Simulation summary

formula & symmetry & lab value & functional & rigidity modulus [GPa] & Young's modulus E [GPa] \\
\hline
antiperovskite SnCa$_3$O & Pm$\bar{3}$m & - & DFT (r2SCAN) & 52 & 121 \\
V$_{15}$NbP$_{64}$ & C2 & - & DFT (r2SCAN) & 60 & 146 \\
Dy2PtAl4Si2 & I4/mmm & - & DFT (r2SCAN) & 63 & 159 \\
PtAgAsS$_2$ & Cmc2$_1$ & - & DFT (r2SCAN) & 25 & 68 \\
AlCoV & Cmcm & - & DFT (PBEsol) & 115 & 288 \\
SnCu$_2$Y$_2$ & P4/mbm & - & DFT (r2SCAN) & 37 & 96 \\
Mn$_3$Li$_4$Cl$_{10}$ & Cm & - & r²SCAN+U+rVV10 & 13 & 35 \\
GaTi$_8$C$_4$ & I4/m & - & DFT (PBEsol) & 68 & 178 \\
WTa$_2$ & I4/mmm & - & DFT (r2SCAN) & 62 & 172 \\
Hg$_3$Pd$_2$K & Cmcm & - & DFT (r2SCAN) & 15 & 41 \\
Ta$_{11}$O$_2$ & P1 & - & DFT (r2SCAN) & 79 & 213 \\
MgSiSb$_2$ & I$\bar{4}$2d & - & r²SCAN+rVV10 & 22 & 58 \\
ScMg$_2$SbO$_6$ & R3 & - & r²SCAN+rVV10 & 100 & 251 \\
SnMg$_2$SiP$_4$ & I$\bar{4}$ & - & r²SCAN+rVV10 & 33 & 85 \\
rhombohedral Bi2Se3 & R-3m & Bi2Se3 (R-3m): Young's modulus = 110.2 GPa (Se-deficient, Bi-rich, c-axis-oriented film on InP(111), nanoindentation) & r²SCAN+D4 & 19 & 47 \\
PbZr$_2$Ho & Cmcm & - & DFT (r2SCAN) & 46 & 115 \\
CuLaCaSi$_3$ & Fmmm & - & DFT (r2SCAN) & 60 & 146 \\
CdNa$_2$SiO$_4$ & Pc & - & DFT (r2SCAN) & 27 & 72 \\
K$_7$Cs$_2$ & R$\bar{3}$m & - & DFT (r2SCAN) & 1 & 3 \\
SnHfO$_4$ & P2/c & - & DFT (r2SCAN) & 88 & 230 \\
TiAsTe & Immm & - & DFT (PBEsol) & 74 & 177 \\
PtAgO$_2$ & P2/m & - & DFT (r2SCAN) & 37 & 101 \\
K2Zn3Se4 & Ibam & - & DFT (r2SCAN) & 12 & 31 \\
Ga$_3$Hf$_{10}$Sb$_3$ & Fmm2 & - & DFT (r2SCAN) & 64 & 164 \\
Zn$_2$Sc & P6$_3$/mmc & - & DFT (r2SCAN) & 60 & 147 \\
GeSb4Se4 & P-3m1 & - & DFT (r2SCAN) & 14 & 35 \\
Heusler SnZrCo$_2$ & - & - & DFT (r2SCAN) & 88 & 222 \\
AlMgLi$_4$ & Immm & - & r²SCAN+rVV10 & 22 & 52 \\
Tb$_3$Pr$_2$Si$_4$ & P2$_1$/c & - & DFT (r2SCAN) & 45 & 112 \\
Ni$_3$Ca$_2$Si$_2$ & Pmma & - & DFT (r2SCAN) & 45 & 116 \\
Y3GaTe2 & C2/m & - & r²SCAN+rVV10 & 36 & 90 \\
Cu$_2$SiTe$_3$ & Imm2 & - & r²SCAN+rVV10 & 28 & 72 \\